Crystal	Space group	Case	Theory	Remark	Net p spin on the atom (in its PAW sphere) [electrons]
α-Al2O3	R-3c	Ge on Al's site next to a vacancy of O, charge 0, spin 1/2, about C1 symmetry, nucleus: O with 4 Al at 1.85 to 1.97 Å, 3.91 Å from the atom with the most spin	hybrid DFT (HSE06)	-	0.023
monoclinic HfO2	P21/c	Au on Hf's site, charge -2, spin 1/2, about C1 symmetry, nucleus: O with 3 Hf at 2.13 to 2.18 Å and 1 Au at 2.23 Å, 2.23 Å from the atom with the most spin	hybrid DFT (HSE06)	-	0.102
zircon-type HfSiO4	-	missing Hf atom (v(Hf)), charge -3, spin 1/2, about Cs symmetry, nucleus: O with 1 Si at 1.63 Å and 2 Hf at 2.11 to 2.31 Å, 2.84 Å from the atom with the most spin, mean of 2 alike	hybrid DFT (HSE06)	this charge is never the stable one	0.017
alpha-quartz SiO2	P3221	Ga on Si's site next to N on O's site, charge 0, spin 1, about C1 symmetry, nucleus: O with 1 Si at 1.59 Å and 1 Ga at 1.77 Å, 2.86 Å from the atom with the most spin	hybrid DFT (HSE06)	-	0.011
wurtzite GaN	-	vacancy–H complex (v(Ga)–H(i)), charge +1, spin 3/2, about Cs symmetry, nucleus: N with 3 Ga at 1.94 to 1.95 Å, with the most spin, mean of 3 alike	hybrid DFT (HSE06)	a state with opposed spins is lower; the ground state is unsure	0.543
wurtzite AlN	P63mc	O interstitial defect (O(i)), charge -1, spin 1/2, about Cs symmetry, nucleus: O with 3 Al at 1.73 to 1.96 Å, part of the defect, 2.03 Å from the atom with the most spin	hybrid DFT (HSE06)	this charge is never the stable one	0.202
wurtzite ZnO	-	Cu–vacancy complex (Cu(Zn)–v(Zn)), charge +1, spin 2, about C1 symmetry, nucleus: O with 1 Cu at 1.94 Å and 3 Zn at 1.94 to 2.01 Å, 1.94 Å from the atom with the most spin	hybrid DFT (HSE06)	the ground state is unsure; sensitive to the k-mesh	0.067
beta-Si3N4	-	Ta interstitial defect (Ta(i)), charge -2, spin 1/2, about C1 symmetry, nucleus: N with 3 Si at 1.70 to 1.82 Å, 3.25 Å from the atom with the most spin	hybrid DFT (HSE06)	a lower, rearranged state exists	0.008